HfO₂ (amorphous, 6.7 surface F per nm²), surface Hf atom (bonded to 5 O and F, and to Br of the adsorbate; 3.2 Å below the adsorbate-free surface's top heavy atom) beside reacted HBr (split into Br (on Hf) and H (on O)), surface concentration Γ = 0.84 nm⁻²; r2SCAN ΔSCF on r2SCAN+rVV10 geometries (remark: its lab check passed, but had no case like this; one small patch, and a learned potential made the glass; the surface is metastable, as it has a lower form; other products may be lower; less sure for a transition metal in a compound); core-level Hf 4f7/2 binding-energy shift (relative to the substrate's own line): 0.50 eV; initial-state part of the Hf 4f7/2 shift (relative to the substrate's own line): 0.49 eV; final-state (screening) part of the Hf 4f7/2 shift (relative to the substrate's own line): 0.01 eV